Simulation summary

With r²SCAN, we obtain for V₂TaC₂ (C2/c) an average nearest-neighbor distance at the 4-coordinate V site of 2.053 angstrom.
With r²SCAN, we obtain for ZrWVN2 (Cc) an average nearest-neighbor distance at the 4-coordinate V site of 2.077 angstrom.